compound & symmetry & system & method & remark & result \\
\hline
bare amorphous InGaZnO4 & - & In atom (bonded to 3 C, and to O of the surface) of intact adsorbed InEt3, coverage 0.86 per nm² & r2SCAN ΔSCF on r2SCAN+rVV10 geometries & its lab check passed, but had no case like this; one small patch, and a learned potential made the glass; at best metastable, as a reacted form is lower & core-level In 3d5/2 binding-energy shift (relative to the substrate's own line) -0.85 eV; initial-state part of the In 3d5/2 shift (relative to the substrate's own line) -0.76 eV; final-state (screening) part of the In 3d5/2 shift (relative to the substrate's own line) -0.09 eV \\
elimination of neutral NH2 from gaseous SeH(NH2)⁻ (a loosely bound anionic complex) to form SeH⁻ & - & - & ωB97M-V//ωB97X-D3(BJ) & not checked against measurements & dissociation energy at 0 K 0.38 eV \\
amorphous In-Ga-O with In:Ga = 1:2 & - & Ga atom (bonded to 4 O; to 5 O without the defect; 2.27 Å from the defect) at an O vacancy (charge 0; the missing O was bonded to 1 In and 3 Ga; nearest metals In at 1.8 Å, Ga at 1.9 Å, Ga at 2.3 Å, Ga at 2.3 Å and Ga at 3.2 Å) & r²SCAN & not checked against measurements; a learned potential made the glass; with the core hole its sign may differ & initial-state Ga 1s binding-energy shift (relative to its element's mean in the defect-free film) 0.57 eV; initial-state Ga 1s binding-energy shift (relative to the same atom without the defect) 0.21 eV \\
the reaction CH3OH* + Cl* → CH3O* + HCl* on Ni(111) & - & - & harmonic transition-state theory on optB88-vdW//rev-vdW-DF2 & the same calculation in rev-vdW-DF2 missed its lab check on barriers & log10 of the forward rate constant in s⁻¹ (200 °C, per site at unit coverages) 1.5; log10 of the forward rate constant in s⁻¹ (300 °C, per site at unit coverages) 3.5; log10 of the forward rate constant in s⁻¹ (400 °C, per site at unit coverages) 5.0; log10 of the backward rate constant in s⁻¹ (300 °C, per site at unit coverages) 10.8 \\
unmodified molybdenum (110) & - & ordered monolayer of the carboxylic acid C11H5F17O2 (R-COOH → RCOO* + ½ H2, R = 1H,1H,2H,2H-perfluorodecyl), 2.86 molecules per square nanometre, with 1 in the computational cell & rev-vdW-DF2 & this kind of calculation missed its lab check; such changes were mostly too negative; a carboxylate has bent over, and binds through its carbon too & change in work function on coating 0.70 eV \\
Si3N4 & - & knocked-on nitrogen atom, β-Si3N4, site off the C3 axes, CN = 3 (Si), 182-atom cell, T = 0 K, initial velocity ∥ [-0.5 1 -0.5 -0.02], 62° from a PKA→neighbor bond, impact parameter b = 0.0 Å to N at 4.8 Å along the path & r2SCAN molecular dynamics & - & farthest excursion of the struck atom (after a recoil of 11.9 eV) 1.40 Å; farthest excursion of the struck atom (after a recoil of 14.3 eV) 1.55 Å; farthest excursion of the struck atom (after a recoil of 17.2 eV) 1.75 Å; farthest excursion of the struck atom (after a recoil of 20.6 eV) 2.00 Å; farthest excursion of the struck atom (after a recoil of 24.8 eV) 2.33 Å; farthest excursion of the struck atom (after a recoil of 27.1 eV) 2.89 Å \\
CH3 on Si-terminated tetragonal WSi2(112) & - & - & rev-vdW-DF2 & - & shortest bond from adsorbate C to surface Si 1.90 Å; C-H bond length within the adsorbate 1.10 Å \\
gas-phase dissociative electron attachment e⁻ + Mo(CO)(PMe3) → Mo(CO)⁻ + PMe3 & - & - & B2GP-PLYP-D3(BJ)//ωB97X-D3(BJ) & not checked against measurements; spin-contaminated; a ground state's spin is unsure & thermochemical threshold energy at 0 K 1.27 eV \\
perovskite-type SrHfO3 co-doped on the Hf sublattice with 1 Al and 1 Nb per 8 formula units & - & lowest arrangement found, stress-free, space group P-1, pseudocubic axes a ≤ b ≤ c, single domain at 0 K and fixed strain & DFT-LDA & not checked against measurements & permittivity between fields of ±1 MV/cm (along c) 39.2; polarization induced by 1 MV/cm (along c) 3.38 μC/cm²; energy density stored at 1 MV/cm (along c) 1.68 J/cm³ \\
amorphous SiO2 surface bearing 4.1 OH groups per nm² & - & reaction O-H* + Ru(dmbd)(CO)3 → O-Ru(CO)3(dmbd·H)* (Ru(dmbd)(CO)3 = tricarbonyl(2,3-dimethylbutadiene)ruthenium) at a full inhibitor layer of (dimethylamino)trimethylsilane (bound by SiMe3(NMe2) + H* → SiC3H9* + C2H7N; 2.8 per nm²), 1.45 nm² slab cell, gas phase at 10 Pa & transition-state theory on ωB97M-V//r2SCAN+rVV10 & not checked against measurements; a higher saddle may lie on the way; one patch of a glass that a learned potential made; the slab has a lower form; with estimated vibrations & Arrhenius activation energy of the reaction from the adsorbed state (250 °C) 3.58 eV; log10 of the rate constant of the reaction from the adsorbed state in s⁻¹ (250 °C) -23.4; log10 of the reverse rate constant in s⁻¹ (250 °C) -2.6; log10 of the reaction probability per collision (250 °C) -36.8 \\
GaAs & F-43m & H interstitial at the As-core 30° Shockley partial dislocation, Burgers vector 1/6⟨112⟩, line along ⟨110⟩, glide plane (111), core structure: glide set, with its core atoms paired along the line, one defect per 16.0 Å of line & HSE06 on r2SCAN geometries & not checked against measurements & most stable charge state (at the core, Fermi level at mid-gap) -1 e; most stable charge state (in the bulk, Fermi level at mid-gap) 1 e; transition level above the bulk valence band (+1/-1, in the bulk) 0.91 eV \\
amorphous In-Ga-O with In:Ga = 2:1 & - & In atom (neighbours O at 2.02, 2.10, 2.11, 2.20 and 2.27 Å; nearest metal Ga at 3.17 Å; 5.28 Å from the defect) at an O vacancy (charge +1; the missing O was bonded to 1 In and 2 Ga; nearest metals Ga at 2.1 Å, Ga at 2.5 Å, In at 2.6 Å, In at 3.3 Å and Ga at 3.3 Å) & r²SCAN & a learned potential made the glass; it may ionize in a larger cell; this form is never the stable one in HSE06 & net s spin on the atom (in its PAW sphere) 0.008 electrons; net p spin on the atom (in its PAW sphere) 0.002 electrons; net d spin on the atom (in its PAW sphere) 0.000 electrons \\
(110)-oriented silicon in which every top surface atom carries one H atom & - & etch step (*Si)(*SiH)2SiF + H2O(g) → (*Si)(*SiH)SiF(OH) + *SiH2 (H2O breaking the Si-Si chain bond), simulation cell of 1.25 nm² & r2SCAN+rVV10 & its k-points omit Γ, so the gap may be too wide & calculated gap of the thin slab with its surface states (before the step) 2.08 eV; calculated gap of the thin slab with its surface states (at the transition state) 1.97 eV; calculated gap of the thin slab with its surface states (with the products adsorbed) 2.06 eV \\
MoAl5 & R-3c & molybdenum vacancy & PBEsol + dilute-defect thermodynamics with r2SCAN vibrations & the same calculation in r2SCAN missed its lab check on diffusion in compounds & log10 of the equilibrium concentration per lattice site at 400 °C (stoichiometric crystal) -9.4; log10 of the equilibrium concentration per lattice site at 400 °C (0.2 at.% excess Al) -5.8; log10 of the equilibrium concentration per lattice site at 400 °C (0.2 at.% excess Mo) -19.4 \\
amorphous MoO3 with 4.1 OH per nm² (a model of molybdenum's native oxide) & - & reaction O-H* + hexyne → O-(hexyne·H)* (hexyne = 3-hexyne), 1.46 nm² cell, gas at 10 Pa & transition-state theory on rev-vdW-DF2//r2SCAN+rVV10 & this method missed its lab check on sticking probabilities; a structure isn't fully relaxed; one patch of a glass that a learned potential made; the product can fall back, so it assumes a further step that takes 1 s & log10 of the net rate per site in s⁻¹, ignoring competing reactions (150 °C) -4.1; log10 of the net rate per site in s⁻¹, ignoring competing reactions (250 °C) -3.5; log10 of the net rate per site in s⁻¹, ignoring competing reactions (350 °C) -3.0; log10 of the net rate per site in s⁻¹, ignoring competing reactions (450 °C) -3.8 \\
AlTi2N & P6_3/mmc & vacancy-mediated migration of tungsten, substitutional on the Al site, paired with V_Al & RPBE on r2SCAN geometries & not checked against measurements & solute-vacancy binding energy (positive if they attract) 0.02 eV \\
few-layer WSe2 (5 layers, stacking order AbA-BcB-AbA-BaB-AcA) & - & stacking listed bottom to top, anions in uppercase & optB86b-vdW & not checked against measurements & valence band maximum relative to the vacuum above -5.084 eV; conduction band minimum relative to the vacuum above -4.013 eV \\
gas-phase dissociative electron attachment e⁻ + SiCpMe3 → SiCpMe2 + CH3⁻ & - & - & r2SCAN-D4//ωB97X-D3(BJ) & not checked against measurements & thermochemical threshold energy at 0 K 3.73 eV \\
substitutional nitrogen impurity (N_O) in amorphous Ga2O3 & - & O site, d(Ga–O) = 1.81, 1.87, 1.92 Å in the defect-free cell & HSE & a learned potential made the glass; not checked against measurements, and a related check on crystals missed; a single hole may be bound too weakly; one site in one model & effective correlation energy U -0.10 eV \\
2H-MoTe2 & - & carbon in an interstitial position & HSE & a lower state may be missing; this method missed its lab check & lowest stable charge 0.00 e \\
gas-phase reaction TiI2 → TiI + I & - & - & ωB97M(2)//PBE0-D3(BJ) & - & bond dissociation enthalpy at 298 K 357.6 kJ/mol \\
gaseous MoH2F⁺ & - & quintet, rearranged, cation of: fluorodihydridomolybdenum & ωB97X-D3(BJ) & - & zero-point energy 0.435 eV \\
bare Pt(111) slab & - & reaction Ru(tmm)(CO)3 → Ru(tmm)(CO)2* + CO* (Ru(tmm)(CO)3 = tricarbonyl(trimethylenemethane)ruthenium) at a full inhibitor layer of acetylacetone (enol) (bound by Hacac → C5H7O2* + ½ H2; 2.4 per nm²), 1.67 nm² slab cell, gas phase at 10 Pa & transition-state theory on optB88-vdW//r2SCAN+rVV10 & not checked against measurements; a higher saddle may lie on the way; from a constrained structure, not a true saddle; with estimated vibrations & log10 of the net rate per site in s⁻¹, ignoring competing reactions (150 °C) -27.8; log10 of the net rate per site in s⁻¹, ignoring competing reactions (250 °C) -22.9; log10 of the net rate per site in s⁻¹, ignoring competing reactions (350 °C) -19.5 \\
polar orthorhombic (Pca21) ZrO2 with Ce on 6.25% of the cation sites & - & (001) growth plane, +2% biaxial strain, disorder represented by a single quasi-random Zr30Ce2O64 supercell & HSE06 on r2SCAN+rVV10 geometries & not checked against measurements & calculated band gap (counting any defect levels) 3.85 eV \\
Langmuir–Hinshelwood step ZnF(a) + H(a) → Zn(a) + HF(a) on the (111) face of Ir & - & - & optB88-vdW//rev-vdW-DF2 & this method puts whole depositions too far uphill & reaction energy (each species adsorbed separately) 0.85 eV \\
gas-phase reaction NiI2 → NiI + I & - & - & PBE0-D3(BJ) & spin-orbit coupling is treated only roughly & bond dissociation enthalpy at 298 K 240.3 kJ/mol; reaction entropy at 298 K and 1 bar 123 J/(mol K) \\
α-Al2O3 & - & iron incorporated on the aluminum sublattice, charge -2, spin 3/2, about C3 symmetry, nucleus: Al with 6 O at 1.80 to 2.09 Å, 2.76 Å from the atom with the most spin, mean of 3 alike & DD-PBE0 on HSE06 geometries & the isotropic part lacks core polarization & isotropic ²⁷Al hyperfine coupling a -0.64 MHz; axial ²⁷Al hyperfine coupling b (A∥ = a + 2b) 0.89 MHz \\
gaseous [MoEt4]2 & - & - & ωB97M(2)//PBE0-D3(BJ) & a ground state's spin is unsure & energy of the quintet relative to the singlet 0.2 kJ/mol \\
an isolated pair of neutral Na and La atoms & - & lowest electronic state found, relative to the separate atoms & scalar-relativistic CCSD(T) & not checked against measurements & interaction energy (1.8 Å apart) 7.254 eV; interaction energy (2 Å apart) 3.657 eV \\
GeAsSe & Pnna & boron in an interstitial position & DD-RSH-CAM & a charge may not be stable; a lower state may be missing; this method missed its lab check & highest stable charge 3 e \\
As dangling bond (back-bonded to two Ga and one Al) near the Al2O3/As-terminated GaAs(001) interface & - & 1.0 Å into the GaAs from interface 2, the lower As-terminated (001) face of GaAs against Al2O3, total charge 0, reaction: As• + H2 → As-H + H & r²SCAN & one path at one site in one model; the released atom ends up bonded, not free; not checked against measurements & energy of the initial state relative to the neutral passivated site alone and a free H atom -1.62 eV; energy of the transition state relative to the neutral passivated site alone and a free H atom -1.14 eV \\
HfO2(-111) (monoclinic, fluorinated, F coverage 18.3 nm⁻²) & - & C atom (bonded to 3 H and N; one of 8 alike) of intact adsorbed Hf(NMe2)4, adsorbed at an areal density of 0.76/nm² & HSE06 ΔSCF on r2SCAN+rVV10 geometries & its lab check passed, but had no case like this; the surface is metastable, as it has a lower form; a bond of the surface opens & core-level C 1s binding energy (from the vacuum level of the adsorbate-free surface, calibrated to one measured line) 292.40 eV \\